Calculated properties

With HSE06@PBE, we obtain for InGaAlN3 (indium gallium aluminum nitride) (Cm, #8) (-1.5% biaxial strain in the (001) plane) a calculated energy band gap of 2.39 eV.